CdZn₃O₄ (space group Pm), ε_biax = -3% in the (001) plane by PBE => E(ε) − E(0) 11.30 meV atom⁻¹, direction-averaged in-plane stress σip (positive for tension) -4.337 GPa
ZrSi₂N₄ (space group Pm), -3.6% uniaxial deformation along [010], cell otherwise fixed by GFN1-xTB (tight binding) => E(ε) − E(0) 11.04 meV atom⁻¹, tension-positive uniaxial stress -10.23 GPa
Ge₃Si₃N₈ (space group R3), ε_biax = +0.75% in the (0001) plane by LDA => E(ε) − E(0) 1.809 meV atom⁻¹, direction-averaged in-plane stress σip (positive for tension) 3.890 GPa
Ga3AlO6 (space group Cm), +3.6% uniaxial strain along [100], other dimensions held by GFN1-xTB (tight binding) => E(ε) − E(0) 7.014 meV atom⁻¹, tension-positive uniaxial stress 5.319 GPa
In₄GaP₅ (space group Cm), ε_biax = -3% in the (010) plane by PET-OMat-S+D3(BJ) (machine-learned potential) => E(ε) − E(0) 18.08 meV atom⁻¹, direction-averaged in-plane stress σip (positive for tension) -4.044 GPa
SnSi₇Ge₈ (space group Pm), (100) biaxial strain, ε∥ = +2%, ε⊥ = 0 by PBEsol => E(ε) − E(0) 9.475 meV atom⁻¹, direction-averaged in-plane stress σip (positive for tension) 3.417 GPa
SnPbGe2 (space group P-4m2), -0.75% uniaxial strain along [100] by MACE-MPA-0 (machine-learned potential) => E(ε) − E(0) 0.225 meV atom⁻¹, tension-positive uniaxial stress -0.325 GPa
Y2CrMnO6 (space group P-6m2), -2.4% biaxial strain in the (10-10) plane by MACE-MPA-0 (machine-learned potential) => E(ε) − E(0) 10.90 meV atom⁻¹, direction-averaged in-plane stress σip (positive for tension) -5.784 GPa
YSc (space group P-6m2), +1.5% uniaxial strain along [0001] by PET-MAD-S 1.6 (machine-learned potential) => E(ε) − E(0) 1.486 meV atom⁻¹, tension-positive uniaxial stress 1.068 GPa
Li12Mn4SO11 (space group Amm2), +3% biaxial strain in the (010) plane by PET-OMat-S (machine-learned potential) (remark: not the ground state) => E(ε) − E(0) 9.926 meV atom⁻¹, direction-averaged in-plane stress σip (positive for tension) 4.468 GPa
TaNb₄P₅ (space group P-6m2), ε_biax = +1% in the (0001) plane by PBEsol => E(ε) − E(0) 2.345 meV atom⁻¹, direction-averaged in-plane stress σip (positive for tension) 2.436 GPa
CaLaAuSi₃ (space group Amm2), ε_biax = -2.25% in the (001) plane by CHGNet 0.3.0 (machine-learned potential) => E(ε) − E(0) 3.243 meV atom⁻¹, direction-averaged in-plane stress σip (positive for tension) -1.129 GPa
AuIn₂Sn₂ (space group C2/c), ε_[001] = +2.4%, uniaxial by PET-OMat-S (machine-learned potential) => E(ε) − E(0) 1.317 meV atom⁻¹, tension-positive uniaxial stress 0.677 GPa
CoNi₂TeO₆ (space group R3), shear strain of +1.5% between the [11-20] and [0001] directions by PBE (remark: doubtful) => E(ε) − E(0) 0.440 meV atom⁻¹
BaSrZrTiO6 (space group Pmmm), -2.4% uniaxial strain along [010] by CHGNet 0.3.0 (machine-learned potential) => E(ε) − E(0) 5.118 meV atom⁻¹, tension-positive uniaxial stress -4.994 GPa
CdSiN₂ (space group R3m), ε_biax = -0.5% in the (0001) plane by LDA => E(ε) − E(0) 0.830 meV atom⁻¹, direction-averaged in-plane stress σip (positive for tension) -1.507 GPa
Pb₂HfZrO₆ (space group P4mm), ε_biax = +1.6% in the (110) plane by PBEsol => E(ε) − E(0) 5.559 meV atom⁻¹, direction-averaged in-plane stress σip (positive for tension) 3.965 GPa
rutile GeO₂, +2% uniaxial deformation along [001], cell otherwise fixed by PET-OMat-S+D3(BJ) (machine-learned potential) => E(ε) − E(0) 5.757 meV atom⁻¹, tension-positive uniaxial stress 9.349 GPa
rock-salt InTe, ε_[001] = -2%, uniaxial by PET-OMat-S (machine-learned potential) => E(ε) − E(0) 2.128 meV atom⁻¹, tension-positive uniaxial stress -1.159 GPa
HfZr₂S₆, freestanding sheet, in-plane uniaxial ε = +1.5%, ⊥ shortest lattice translation by PBEsol => E(ε) − E(0) 1.899 meV atom⁻¹, σ2D (uniaxial, tensile positive) 1.127 N/m
Pt₁₀Tl₂AsP (space group Pmmm), ε_[100] = -1.6%, uniaxial by PET-OMAD-S (machine-learned potential) => E(ε) − E(0) 1.424 meV atom⁻¹, tension-positive uniaxial stress -1.742 GPa
PtNi2Al3 (space group Fmm2), +1.2% uniaxial strain along [100] by EAM (force field) => E(ε) − E(0) 0.736 meV atom⁻¹, tension-positive uniaxial stress 1.318 GPa
PbGeS₂ (space group Pmc2₁), ε_[100] = -1.5%, uniaxial by rev-vdW-DF2 => E(ε) − E(0) 0.877 meV atom⁻¹, tension-positive uniaxial stress -0.775 GPa
B3 AlSb, ε_biax = -1.5% in the (001) plane by LDA => E(ε) − E(0) 3.635 meV atom⁻¹, direction-averaged in-plane stress σip (positive for tension) -1.325 GPa